formula	space group	system	functional	remark	result
MgSc2B6	P6/mmm, no. 191	-	mBEEF	-	N(E) within ~0.2 eV of EF 0.173 states/eV per atom
CaScZn4	F-43m, no. 216	aluminum substitutional on zinc, on 1 of 16 sublattice sites	HSE12s	-	N(E) within ~0.4 eV of EF 0.435 states/eV per atom
Mg15BiTe16	I-43m, no. 217	-	LDA	-	theoretical largest spacing between adjacent energy levels near the Fermi level 1.861 eV; theoretical highest occupied to lowest unoccupied eigenvalue gap 0.000 eV
Nb5Si2P	Fmmm, no. 69	neutral niobium vacancy (4-fold site), 32-atom cell, chemical potentials of the pure elements	BEEF-vdW	doubtful: it includes the strain energy of another functional's geometry	formation energy E_f 1.90 eV
In3PSb2	P3m1, no. 156	tin substitutional on phosphorus (site 2 of 2), on 1 of 6 sublattice sites	PBEsol	-	substitution energy 0.65 eV
Na3Pt10Si5	R32, no. 155	gold substitutional on platinum (site 1 of 3), on 1 of 20 sublattice sites	PBEsol	-	N(E) within ~0.4 eV of EF 0.310 states/eV per atom
Ga3AlNP3	P3m1, no. 156	neutral native gallium interstitial, simulation box of 32 atoms	r2SCAN	-	maximum atomic displacement in the host lattice 1.075 Å
In2Te3	R-3c, no. 167	-	TASK	-	N(E) within ~0.2 eV of EF 0.111 states/eV per atom